DFT results

| Formula | Symmetry | System | Theory | Remark | Result |
|---|---|---|---|---|---|
| MgVGe | P4/nmm | - | DFT (PBEsol) | - | density of states within about 0.2 eV of the Fermi energy 0.532 states/eV per atom; isotropic shear modulus μ (Hill approximation) 51.85 GPa; Hill-averaged Young's modulus 132.0 GPa; elastic constant C$_{11}$ 139.9 GPa; elastic constant C$_{12}$ 94.25 GPa; elastic constant C$_{13}$ 50.19 GPa |
| Sc2Ni2Zn | - | (010) film, about 8 Å thick (on the ordered crystal's own axes) | DFT (PBEsol) | - | density of states within about 0.2 eV of the Fermi energy 0.957 states/eV per atom |
| Mo1 Ta3 W3 | R3m, rhombohedral | (11-20) surface plane, 11.3 Å slab | HSEsol | - | density of states within about 0.2 eV of the Fermi energy 0.574 states/eV per atom |
| Cr1 Mn1 V4 | P4/mmm, tetragonal | (110) surface plane, 4.1 Å slab | DFT (r2SCAN) | - | density of states within about 0.2 eV of the Fermi energy 1.518 states/eV per atom |
| Fe1 In1 Sc2 | P4/mmm, tetragonal | - | PBEsol+SOC | - | density of states within about 0.2 eV of the Fermi energy 0.410 states/eV per atom |
| Ba1 Ca2 Mg1 | P4mm, tetragonal | - | optPBE-vdW | - | density of states within about 0.2 eV of the Fermi energy 1.150 states/eV per atom; average v$_F$ 2.506 10⁵ m/s |
| C4 Si1 Ta1 Zr2 | P3m1, trigonal | (11-20) surface plane, 5.1 Å slab | DFT (r2SCAN) | - | density of states within about 0.2 eV of the Fermi energy 0.286 states/eV per atom |
| B4 Ru1 U1 | Cmmm, orthorhombic | (010) surface plane, 9.3 Å slab | PBEsol+SOC | - | density of states within about 0.2 eV of the Fermi energy 1.060 states/eV per atom |
| C1 Hf1 N2 Zr2 | I4/mmm, tetragonal | (110) surface plane, 11.4 Å slab | DFT (r2SCAN) | - | density of states within about 0.2 eV of the Fermi energy 0.255 states/eV per atom |
| Al1 Co2 Cu1 Pt4 | Cm, monoclinic | - | DFT (r2SCAN) | - | density of states within about 0.2 eV of the Fermi energy 0.657 states/eV per atom; spin polarization near E$_F$ -32.90 %; largest single-site spin moment (m$_{max}$) 2.079 μB |
| Ag3 Cu1 | P-6m2, hexagonal | (11-20) surface plane, 4.2 Å slab | r2SCAN+D4 | - | density of states within about 0.2 eV of the Fermi energy 0.270 states/eV per atom |
| Hf2 Se5 Sn1 Te1 | Cm, monoclinic | two-dimensional (2D) nanosheet, 2-layer | DFT (LDA) | - | density of states within about 0.2 eV of the Fermi energy 0.195 states/eV per atom |
| NbMo4 | Fmmm | (010) surface, 9.0 Å film | HISS | - | density of states within about 0.2 eV of the Fermi energy 0.655 states/eV per atom |
| Hf6GaBi2 | P-62m | - | HSE12s | - | density of states within about 0.2 eV of the Fermi energy 0.262 states/eV per atom |
| Ni1 Y1 Zn3 | P2$_1$/m, monoclinic | (010) surface plane, 4.0 Å slab | HSE12s | - | density of states within about 0.2 eV of the Fermi energy 0.470 states/eV per atom |
| Hf4Ru5Sn | P4/mmm | - | hybrid DFT (HSE06) | - | density of states within about 0.2 eV of the Fermi energy 0.120 states/eV per atom |
| Ir8Cu | I4/mmm | (110) surface, 11.4 Å film | hybrid DFT (HSE06) | - | density of states within about 0.2 eV of the Fermi energy 0.902 states/eV per atom |
| pyroxene-type FeGeO$_3$ | - | (001) surface plane, 7.5 Å slab | r2SCAN+rVV10 | doubtful: the run may have ended in a false, metastable or unconverged electronic or spin state | density of states within about 0.2 eV of the Fermi energy 0.213 states/eV per atom; spin polarization near E$_F$ -90.31 % |
| Al3 Cu1 Y2 | P3m1, trigonal | (11-20) surface plane, 8.9 Å slab | DFT (r2SCAN) | - | density of states within about 0.2 eV of the Fermi energy 0.660 states/eV per atom |
| N1 O2 Zr8 | - | film with its surfaces parallel to the (10-10) planes, approximately 12 Å thick, indexed in the ordered unit cell, with C on the outermost O sites | DFT (PBEsol) | - | density of states within about 0.2 eV of the Fermi energy 0.758 states/eV per atom |
| Ca1 In2 Ni2 | I4/mmm, tetragonal | (100) surface plane, 8.6 Å slab | vdW-DF | - | density of states within about 0.2 eV of the Fermi energy 0.675 states/eV per atom |
| PdNi4Cu4 | I4/mmm | - | DFT (PBEsol) | - | density of states within about 0.2 eV of the Fermi energy 1.194 states/eV per atom; spin polarization near E$_F$ -48.49 %; largest single-site spin moment (m$_{max}$) 0.310 μB |
| Cu1 Ge1 Si1 Ti1 | P4/nmm, tetragonal | (100) surface plane, 7.2 Å slab | DFT (LDA) | doubtful | density of states within about 0.2 eV of the Fermi energy 0.647 states/eV per atom |
| Hf4AlC2Se | P-6m2 | (11-20) surface, 6.6 Å film | DFT (LDA) | - | density of states within about 0.2 eV of the Fermi energy 0.585 states/eV per atom |